Crystal  Symmetry  System  Method  Result
hexagonal LaIrPt  P-6m2  lattice fixed to that of LaIrNi  DFT-r2SCAN  mean distance to the nearest neighbour 2.649 Å; mean distance from the Pt site to its 3 nearest neighbours 2.395 Å
orthorhombic Co2C  Pnnm  biaxially strained by -2.25% in the (001) plane, cell otherwise fixed  DFT-r2SCAN  mean distance to the nearest neighbour 1.844 Å; shortest distance from C to its first shell of neighbours 1.844 Å; longest distance from C to its first shell of neighbours 1.869 Å
In4NP3  Cm  on the lattice of In4NAs3  DFT-r2SCAN  mean distance to the nearest neighbour 2.418 Å; mean distance from the P site to its 4 nearest neighbours 2.603 Å
tetragonal MgTaSb  P4/nmm  lattice fixed to that of MgHfSb  DFT-r2SCAN  mean distance to the nearest neighbour 2.985 Å; mean distance from the Ta site to its 12 nearest neighbours 3.040 Å
Cs2KYCl6  Fm-3m  on the lattice of Cs2KScCl6  DFT-r2SCAN  mean distance to the nearest neighbour 2.875 Å; mean distance from the Y site to its 6 nearest neighbours 2.594 Å
tetragonal PdPb2  I4/mcm  lattice fixed to that of PdIn2  DFT-r2SCAN  mean distance to the nearest neighbour 2.846 Å; mean distance from the Pb site to its 15 nearest neighbours 3.275 Å
cubic Sr2CdH6  Fm-3m  lattice fixed to that of Ba2CdH6  DFT-r2SCAN  mean distance to the nearest neighbour 2.206 Å; mean distance from the Sr site to its 12 nearest neighbours 2.890 Å
tetragonal ZrTaSi  I4/mmm  +4.5% shear, axes [001] and [100]  DFT-r2SCAN  mean distance to the nearest neighbour 2.728 Å; shortest distance from Si to its first shell of neighbours 2.696 Å; longest distance from Si to its first shell of neighbours 2.816 Å
rhombohedral Ag2Si  R-3m  lattice fixed to that of Li2Si  DFT-r2SCAN  mean distance to the nearest neighbour 2.555 Å; mean distance from the Ag site to its first shell of neighbours 2.897 Å
trigonal LuAl2Si2  P-3m1  biaxially strained by +1.6% in the (0001) plane, cell otherwise fixed  DFT-r2SCAN  mean distance to the nearest neighbour 2.601 Å; shortest distance from Si to its first shell of neighbours 2.517 Å; longest distance from Si to its first shell of neighbours 2.525 Å
rhombohedral CdIn2SnO6  R3  ε = +3% along [1-100], all other strain components zero  DFT-r2SCAN  mean distance to the nearest neighbour 2.118 Å; shortest distance from Cd to its first shell of neighbours 2.222 Å; longest distance from Cd to its first shell of neighbours 2.557 Å
BeCd3S4  P-43m  +1% biaxial strain in the (001) plane, other dimensions held  DFT-r2SCAN  mean distance to the nearest neighbour 2.315 Å; shortest distance from Cd to its first shell of neighbours 2.552 Å; longest distance from Cd to its first shell of neighbours 2.555 Å
Sr3Se2Te  P-3m1  on the lattice of Ba3Se2Te  DFT-r2SCAN  mean distance to the nearest neighbour 3.370 Å; mean distance from the Sr site to its 6 nearest neighbours 3.392 Å
VSn  R-3m  on the lattice of SiSn  DFT-r2SCAN  mean distance to the nearest neighbour 2.452 Å; mean distance from the V site to its 4 nearest neighbours 2.556 Å
orthorhombic RuTi3CN  Amm2  lattice fixed to that of HfTi3CN  DFT-r2SCAN  mean distance to the nearest neighbour 2.061 Å; mean distance from the Ru site to its 3 nearest neighbours 2.285 Å
rhombohedral AgInSe2  R-3m  biaxially strained by +1.5% in the (11-20) plane, cell otherwise fixed  DFT-r2SCAN  mean distance to the nearest neighbour 2.804 Å; shortest distance from Se to its first shell of neighbours 2.777 Å; longest distance from Se to its first shell of neighbours 2.919 Å
Ca5Se4Te  I4/m  -3% biaxial strain in the (001) plane, other dimensions held  DFT-r2SCAN  mean distance to the nearest neighbour 2.871 Å; shortest distance from Te to its first shell of neighbours 3.022 Å; longest distance from Te to its first shell of neighbours 3.026 Å
monoclinic Na4H2O2BrCl  Pm  ε = -3% along [010], all other strain components zero  DFT-HSE06  mean distance to the nearest neighbour 1.859 Å; shortest distance from O to its first shell of neighbours 0.961 Å; longest distance from O to its first shell of neighbours 0.962 Å
CdZn2Te3  Cc  +1.5% biaxial strain in the (001) plane, other dimensions held  DFT-r2SCAN  mean distance to the nearest neighbour 2.702 Å; shortest distance from Te to its first shell of neighbours 2.670 Å; longest distance from Te to its first shell of neighbours 2.860 Å
monoclinic Ag2CdGeTe2Se2  C2  biaxially strained by +1.5% in the (100) plane, cell otherwise fixed  DFT-r2SCAN  mean distance to the nearest neighbour 2.572 Å; shortest distance from Ag to its first shell of neighbours 2.665 Å; longest distance from Ag to its first shell of neighbours 2.798 Å
orthorhombic TaV5  Cmmm  lattice fixed to that of TaW5  DFT-r2SCAN  mean distance to the nearest neighbour 2.718 Å; mean distance from the V site to its 8 nearest neighbours 2.753 Å
orthorhombic ordered W0.5Mo0.5Si  Imm2  lattice fixed to that of WTiSi2  DFT-r2SCAN  mean distance to the nearest neighbour 2.572 Å; mean distance from the Mo site to its 12 nearest neighbours 2.769 Å
trigonal AgB  P-3m1  lattice fixed to that of PtB  DFT-r2SCAN  mean distance to the nearest neighbour 1.949 Å; mean distance from the Ag site to its 4 nearest neighbours 2.338 Å
Ti2S3  C2/m  on the lattice of Sc2S3  DFT-r2SCAN  mean distance to the nearest neighbour 2.466 Å; mean distance from the Ti site to its 6 nearest neighbours 2.566 Å
GaBP2  P-4m2  +1% uniaxial strain along [001], other dimensions held  DFT-r2SCAN  mean distance to the nearest neighbour 2.120 Å; shortest distance from Ga to its first shell of neighbours 2.302 Å; longest distance from Ga to its first shell of neighbours 2.302 Å
InN  -  ε = +3% along [1-100], all other strain components zero  DFT-r2SCAN  mean distance to the nearest neighbour 2.185 Å; shortest distance from N to its first shell of neighbours 2.185 Å; longest distance from N to its first shell of neighbours 2.192 Å
tetragonal Ba2GaO3Br  P4/nmm  lattice fixed to that of Ba2InO3Br  DFT-r2SCAN  mean distance to the nearest neighbour 2.382 Å; mean distance from the Ga site to its 5 nearest neighbours 2.093 Å
tetragonal NiPtAl2  I-4m2  lattice fixed to that of NiCuAl2  DFT-r2SCAN  mean distance to the nearest neighbour 2.538 Å; mean distance from the Pt site to its 12 nearest neighbours 2.601 Å
LaPd2GeSi  I4mm  on the lattice of LaCu2GeSi  DFT-r2SCAN  mean distance to the nearest neighbour 2.559 Å; mean distance from the Pd site to its 4 nearest neighbours 2.470 Å
orthorhombic NbMo2  Cmmm  lattice fixed to that of WMo2  DFT-r2SCAN  mean distance to the nearest neighbour 2.716 Å; mean distance from the Nb site to its 8 nearest neighbours 2.741 Å
tetragonal ordered Hf1.5Zr0.5Rh  P4/mmm  lattice fixed to that of Hf3TaRh2  DFT-PBEsol  mean distance to the nearest neighbour 2.805 Å; mean distance from the Zr site to its 14 nearest neighbours 3.138 Å
Ba2YZrO6  C2/m  +2.4% biaxial strain in the (001) plane, other dimensions held  DFT-r2SCAN  mean distance to the nearest neighbour 2.270 Å; shortest distance from Zr to its first shell of neighbours 2.118 Å; longest distance from Zr to its first shell of neighbours 2.120 Å